Simulation summary

formula, space group, system, functional, depth of the Ce³⁺ 5d level below the conduction band minimum [eV]
AlCa2O3Br, "P4/nmm, #129", site: Ca2, "r²SCAN+U, at the excited state's structure", 1.11
GdO2H2Cl, "P21/m, #11", -, "r²SCAN+U, at the excited state's structure", 0.52